Computed values

r2SCAN+SOC predicts that a (100) slab of Ag3 Cu1 in P4/nmm (7.1 Å film) has a vacuum work function of 4.13 eV.
r2SCAN+D3(BJ)-ATM predicts that Ag1 Sc1 Se1 Sr1 Te2 in Cmcm has a heat of formation of -1.41 eV atom⁻¹.
HSE06 predicts that As2 Ba1 Sb1 in C2/m (remark: doubtful: it includes the strain energy of another functional's geometry) has a heat of formation of -0.73 eV atom⁻¹.
r2SCAN+D3(BJ) gives BaSrRhO3 in C2/m a heat of formation of -2.28 eV atom⁻¹.
PET-MAD-S 1.6 (machine-learned potential) predicts that a Ti atom occupying a vanadium lattice site in Ru4 Sc3 V1 in R-3m (1 in 4) has a substitutional energy of -0.74 eV.
r²SCAN predicts that a (100) slab of Ag2 Se3 Si1 in Cmc2_1 (12.0 Å film) has a VBM depth below vacuum of 5.67 eV.
optB86b-vdW gives the (11-20) surface of Mg2Y3In in P-3m1 (10.6 Å film) (remark: doubtful: it includes the strain energy of another functional's geometry) a surface energy γ of 1.14 J/m².
HSE06 predicts that a (100) slab of Au4 In1 in I4/m (13.2 Å film) (remark: doubtful: it includes the strain energy of another functional's geometry) has a surface energy γ of 0.91 J/m².
HSE06 gives a neutral Mg interstitial in Mg2Pb5Se7 in P-1 (28-atom cell, from the pure elements) (remark: doubtful: it includes the strain energy of another functional's geometry) an E_form of 0.96 eV.
MACE-MPA-0 (machine-learned potential) predicts that a (10-10) slab of In1 Mg2 Ni3 in P6_3/mmc (8.8 Å film) has a surface energy γ of 1.34 J/m².
PET-OMAD-S (machine-learned potential) predicts that neutral Pt on the Si site in La1 Pt2 Si1 Zn1 in P4/nmm (30-atom cell, from the pure elements) has an E_form of 1.33 eV.
r²SCAN predicts that the (010) surface of BeZnS2 in Pmn21 (14.5 Å film) has a surface energy γ of 0.62 J/m².
GGA-PBEsol gives Mg2 Ni1 Y1 in Cmcm a bulk elastic modulus of 62 GPa.
GGA-PBEsol predicts that Cu4 K2 Se9 Y4 in C2/m (remark: doubtful: it relaxed to a cell whose proportions differ from the given one's by over 8%) has a calculated widest DOS gap near the Fermi level EF of 0.555 eV and a calculated energy gap between occupied and unoccupied states of 0.555 eV.
GGA-PBEsol predicts that Li substituting for Cu in MgCu2SbS4 in I-42m (1 in 8) has a D(E) averaged from about 0.4 eV below to about 0.4 eV above EF of 0.315 states/eV per atom.
r2SCAN+D3(BJ) gives a neutral Al vacancy defect (next to 4 P) in Al2 Ga1 P2 Sb1 in Imm2 (30-atom cell, from the pure elements) (remark: doubtful: it includes the strain energy of another functional's geometry) an E_form of 4.66 eV.